RbNaCdSnS4 (No. 82) was studied in PET-OMAD-S (machine-learned potential), where its formation energy equals -0.83 eV per atom.

TaZr2 (No. 65) was studied in r2SCAN+D3(BJ), where its formation energy equals 0.20 eV per atom.